Calculated properties

r²SCAN+rVV10 run on Si0.5Ge0.5(100)-(2×1):Cl (1 Cl per dimer atom), reaction PH2(tBu) → PH(tBu)* + H* (PH2(tBu) = (tert-butyl)phosphine), 1.22 nm² surface unit cell (remark: one random arrangement of the alloy) finished: P–Si separation at the saddle point for the bond that forms = 2.28 Å, H–Ge separation at the saddle point for the bond that forms = 1.79 Å, P–H separation at the saddle point for the bond that breaks = 1.61 Å, TS imaginary frequency (lower bound) = 455 cm-1